gaseous Cu(acac)(thf)⁻, doublet, in loosely held pieces, anion of: (acetylacetonato)(tetrahydrofuran)copper
functional: ωB97X-D3(BJ)
remark: the ion is at best metastable
charge on the Cu atom from Hirshfeld population analysis (HPA): -0.27 e
integrated spin density on the Cu atom (Hirshfeld partitioning): 0.90